DFT results

niobium(IV) carbide (Fm3̄m), Al dissolved, rich conditions defined by equilibrium with the elemental solids or by vacancy formation energies falling to zero, other intermetallic or compound phases disregarded by optB86b-vdW on r2SCAN geometries (remark: the same calculation in r2SCAN missed its lab check; this route is in doubt) → activation energy for Nb-vacancy-mediated diffusion at equilibrium under Nb-rich conditions, referenced to the most stable site 8.28 eV, equilibrium activation energy Q for diffusion via C vacancies in the Nb-rich limit, measured from its lowest-energy site 5.87 eV, equilibrium activation energy Q for diffusion via Nb vacancies in the C-rich limit, measured from its lowest-energy site 8.15 eV, activation energy for C-vacancy-mediated diffusion at equilibrium under C-rich conditions, referenced to the most stable site 6.25 eV
a free-standing (100) film of 6 cation layers cut from monoclinic (P21/c) HfO2, with 2 × (O replaced by 2 F) on each face per 27 Å² cell by r2SCAN+rVV10 (remark: not checked against measurements) → cation layer 1–2 spacing (surface layer = 1, avg. of both sides) 2.509 Å, cation layer 2–3 spacing (surface layer = 1, avg. of both sides) 2.753 Å, cation layer 3–4 spacing (surface layer = 1, avg. of both sides) 2.295 Å
Co(CO)(NO) on the mixed aluminum/cobalt-terminated CoAl (110) surface by RPBE//rev-vdW-DF2 (remark: the same calculation in rev-vdW-DF2 missed its lab check) → reaction energy of formation from solid cobalt and the gases CH₄, H₂O, NH₃ and H₂ 3.89 eV
fcc copper, diffusion of copper-site ruthenium via copper vacancies, path: the lowest for long-range travel by RPBE (remark: a rival form or path lies close; the same calculation in PBEsol missed its lab check) → lowest principal value of the migration dipole tensor, P_saddle − ⟨P_ground⟩ with the ground state averaged over its orientations (positive when it dilates the lattice) -4.4 eV, middle principal value of the elastic dipole difference between the transition state and the orientational average of the ground state, positive for expansion 0.0 eV, largest principal value of the saddle-point elastic dipole tensor relative to the orientationally averaged ground-state dipole tensor (positive for lattice expansion) 5.0 eV